DFT results

compound, symmetry, system, method, remark, surface energy [J/m2]
tetragonal ScRh4(110), I4/m, 12.9 Å film, PET-MAD-S 1.6 (machine-learned potential), -, 2.6
tetragonal CaSn2S3(110), I4/mmm, 11.4 Å film, HSE06 hybrid DFT, doubtful: the reference from which the result counts may be unsound, 0.0
orthorhombic Ti5WRu6(001), Immm, 19.4 Å film, DFT-LDA, doubtful: it includes the strain energy of another functional's geometry, 2.9
rhombohedral Pt6Ga8Si(10-11), R-3, 11.7 Å film, HSE12s, doubtful: it includes the strain energy of another functional's geometry, 1.3
tetragonal Na4InBr5(110), I4/m, 13.5 Å film, N12, doubtful: it includes the strain energy of another functional's geometry, 0.2
tetragonal Tl2CdGeS4(001), I-42m, 13.0 Å film, r2SCAN meta-GGA, -, 0.8
Pd5Zn2Al, I4/mmm, "(100) surface, 10.0 Å film", HSE06 hybrid DFT, doubtful: it includes the strain energy of another functional's geometry, 1.4
rhombohedral Pt3Te2(10-10), R32, 7.8 Å film, r2SCAN meta-GGA, -, 0.7
Au4Cu2Zn3, C2/m, "(010) surface, 3.8 Å film", PET-MAD-S 1.6 (machine-learned potential), -, 1.1
rhombohedral Hf6AlN(11-20), R-3, 12.4 Å film, DFT (PBEsol), -, 2.2
orthorhombic ScGe2(100), Cmcm, 3.9 Å film, HISS, doubtful: it includes the strain energy of another functional's geometry, 1.4
monoclinic Ag2Al(010), P21/m, 7.5 Å film, DFT-LDA, doubtful: it includes the strain energy of another functional's geometry, 1.3